Calculated properties

formula	space group	case	method	remark	valence band maximum below the vacuum level [eV]
VNa3OS3(100) surface	Cmc2_1	outermost layer Na, subsurface S, from the bulk band edges	HSE	-	6.0
RhVO4	Cmcm	(112) surface, ending in 2 O over O, from the bulk band edges	HSE	-	7.5
SmTiO3	Pnma	(001) surface, ending in 2 O over O, from the bulk band edges	r²SCAN+U	4f levels left out	3.3
Al2Cu2TeSe3(110) surface	C2	outermost layer Se, subsurface Al, from the bulk band edges	r²SCAN	-	5.2
C14H12N4PbS2(100) surface	Pc	outermost layer H, subsurface half a layer of C, N, H (out of HS) and C, from the bulk band edges	HSE	-	6.5
alpha-VO4Te(010) surface	-	outermost layer O, subsurface V, Te and O, from the bulk band edges	HSE	-	7.4
monoclinic WMgO4(110) surface	-	outermost layer O, subsurface O, from the bulk band edges	HSE	-	9.6
Ba2InIrO6	C2/m	(20-1) surface, ending in Ba over O, from the bulk band edges	r²SCAN	-	3.4